First-principles data

## Σ = 9 (552)_1/(1̄1̄2)_2 asymmetrical tilt boundary about [11̄0] in f.c.c. copper
RPBE results
remark: not checked against measurements; may depend on the cell's size
work of separation: 1.92 J/m²

## Σ73 (11 5 0)[001] symmetric tilt grain boundary in bcc Mo
DFT-r2SCAN results
remark: not checked against measurements
work of separation: 4.41 J/m²